{"compound": "isolated neutral P–Ar atom pair", "system": "lowest electronic state found, relative to the separate atoms", "method": "scalar-relativistic LDA", "remark": "not checked against measurements", "interaction energy (2.8 Å apart) [eV]": 0.115, "interaction energy (3 Å apart) [eV]": 0.012, "interaction energy (3.25 Å apart) [eV]": -0.036, "interaction energy (3.5 Å apart) [eV]": -0.045}
{"compound": "isolated neutral Si–Ni atom pair", "system": "lowest electronic state found, relative to the separate atoms", "method": "scalar-relativistic LDA", "remark": "not checked against measurements", "interaction energy (1.1 Å apart) [eV]": 28.40, "interaction energy (1.2 Å apart) [eV]": 16.17, "interaction energy (1.3 Å apart) [eV]": 8.199, "interaction energy (1.4 Å apart) [eV]": 3.026, "interaction energy (1.5 Å apart) [eV]": -0.326, "interaction energy (1.6 Å apart) [eV]": -2.456}
{"compound": "isolated neutral Sb–Pb atom pair", "system": "lowest electronic state found, relative to the separate atoms", "method": "scalar-relativistic ωB97M-V", "remark": "not checked against measurements", "interaction energy (0.4 Å apart) [eV]": 8992.1, "interaction energy (0.45 Å apart) [eV]": 6317.1, "interaction energy (0.5 Å apart) [eV]": 4597.2, "interaction energy (0.6 Å apart) [eV]": 2597.0, "interaction energy (0.7 Å apart) [eV]": 1513.6, "interaction energy (0.8 Å apart) [eV]": 917.9}
{"compound": "isolated neutral Cr–Ni atom pair", "system": "lowest electronic state found, relative to the separate atoms", "method": "scalar-relativistic r2SCAN", "remark": "not checked against measurements", "interaction energy (2 Å apart) [eV]": -0.966}
{"compound": "an isolated pair of neutral Ne and Cs atoms", "system": "lowest electronic state found, relative to the separate atoms", "method": "scalar-relativistic Hartree-Fock", "remark": "not checked against measurements", "interaction energy (0.2 Å apart) [eV]": 9739.1, "interaction energy (0.25 Å apart) [eV]": 6007.4, "interaction energy (0.3 Å apart) [eV]": 3994.4, "interaction energy (0.4 Å apart) [eV]": 1986.0, "interaction energy (0.45 Å apart) [eV]": 1438.4, "interaction energy (0.5 Å apart) [eV]": 1066.1}
{"compound": "an isolated pair of neutral Si and Tc atoms", "system": "lowest electronic state found, relative to the separate atoms", "method": "scalar-relativistic MP2", "remark": "not checked against measurements", "interaction energy (1.1 Å apart) [eV]": 62.15, "interaction energy (1.2 Å apart) [eV]": 38.11, "interaction energy (1.3 Å apart) [eV]": 22.79, "interaction energy (1.4 Å apart) [eV]": 13.08, "interaction energy (1.5 Å apart) [eV]": 6.903, "interaction energy (1.6 Å apart) [eV]": 2.693}
{"compound": "an isolated pair of neutral Mn and Fe atoms", "system": "lowest electronic state found, relative to the separate atoms", "method": "scalar-relativistic LDA", "remark": "not checked against measurements", "interaction energy (0.2 Å apart) [eV]": 11789.8, "interaction energy (0.25 Å apart) [eV]": 7137.9, "interaction energy (0.3 Å apart) [eV]": 4573.1, "interaction energy (0.35 Å apart) [eV]": 3093.5, "interaction energy (0.4 Å apart) [eV]": 2189.4, "interaction energy (0.45 Å apart) [eV]": 1558.6}
{"compound": "isolated neutral La–Hg atom pair", "system": "lowest electronic state found, relative to the separate atoms", "method": "scalar-relativistic LDA", "remark": "not checked against measurements", "interaction energy (2.6 Å apart) [eV]": -0.385, "interaction energy (2.8 Å apart) [eV]": -0.640, "interaction energy (3 Å apart) [eV]": -0.652}
{"compound": "isolated neutral B–Hg atom pair", "system": "lowest electronic state found, relative to the separate atoms", "method": "scalar-relativistic PBE0", "remark": "not checked against measurements", "interaction energy (1.1 Å apart) [eV]": 32.10, "interaction energy (1.2 Å apart) [eV]": 20.53, "interaction energy (1.3 Å apart) [eV]": 13.08, "interaction energy (1.4 Å apart) [eV]": 8.219, "interaction energy (1.5 Å apart) [eV]": 5.030, "interaction energy (1.6 Å apart) [eV]": 2.945}
{"compound": "isolated neutral Cs–Ta atom pair", "system": "lowest electronic state found, relative to the separate atoms", "method": "scalar-relativistic CCSD(T)", "remark": "not checked against measurements", "interaction energy (0.4 Å apart) [eV]": 8536.6, "interaction energy (0.8 Å apart) [eV]": 795.8, "interaction energy (0.9 Å apart) [eV]": 497.1, "interaction energy (1 Å apart) [eV]": 321.1, "interaction energy (1.1 Å apart) [eV]": 211.3}
{"compound": "isolated neutral He–Tc atom pair", "system": "lowest electronic state found, relative to the separate atoms", "method": "scalar-relativistic Hartree-Fock", "remark": "not checked against measurements", "interaction energy (0.07 Å apart) [eV]": 10164.1, "interaction energy (0.1 Å apart) [eV]": 5928.0, "interaction energy (0.125 Å apart) [eV]": 4099.2, "interaction energy (0.15 Å apart) [eV]": 2970.0, "interaction energy (0.2 Å apart) [eV]": 1736.0, "interaction energy (0.25 Å apart) [eV]": 1129.0}
{"compound": "an isolated pair of neutral Nb and Pd atoms", "system": "lowest electronic state found, relative to the separate atoms", "method": "scalar-relativistic PBE0", "remark": "not checked against measurements", "interaction energy (2.2 Å apart) [eV]": -2.043}
{"compound": "isolated neutral K–Se atom pair", "system": "lowest electronic state found, relative to the separate atoms", "method": "scalar-relativistic PBE0", "remark": "not checked against measurements", "interaction energy (1.8 Å apart) [eV]": 4.514, "interaction energy (2 Å apart) [eV]": 1.015, "interaction energy (2.2 Å apart) [eV]": -0.826, "interaction energy (2.4 Å apart) [eV]": -1.728}
{"compound": "isolated neutral Zn–Y atom pair", "system": "lowest electronic state found, relative to the separate atoms", "method": "scalar-relativistic PBE0", "remark": "not checked against measurements", "interaction energy (0.25 Å apart) [eV]": 11816.7, "interaction energy (0.3 Å apart) [eV]": 7589.9, "interaction energy (0.35 Å apart) [eV]": 5085.8, "interaction energy (0.4 Å apart) [eV]": 3551.4, "interaction energy (0.45 Å apart) [eV]": 2529.1, "interaction energy (0.5 Å apart) [eV]": 1849.9}
{"compound": "isolated neutral P–Rb atom pair", "system": "lowest electronic state found, relative to the separate atoms", "method": "scalar-relativistic MP2", "remark": "not checked against measurements", "interaction energy (1.1 Å apart) [eV]": 80.06, "interaction energy (1.2 Å apart) [eV]": 53.36, "interaction energy (1.3 Å apart) [eV]": 35.47, "interaction energy (1.4 Å apart) [eV]": 23.65, "interaction energy (1.5 Å apart) [eV]": 15.87, "interaction energy (1.6 Å apart) [eV]": 10.77}
{"compound": "isolated neutral Ne–Ga atom pair", "system": "lowest electronic state found, relative to the separate atoms", "method": "scalar-relativistic CCSD(T)", "remark": "not checked against measurements", "interaction energy (1.8 Å apart) [eV]": 1.778, "interaction energy (2 Å apart) [eV]": 0.928, "interaction energy (2.2 Å apart) [eV]": 0.485, "interaction energy (2.4 Å apart) [eV]": 0.248, "interaction energy (2.6 Å apart) [eV]": 0.121, "interaction energy (2.8 Å apart) [eV]": 0.054}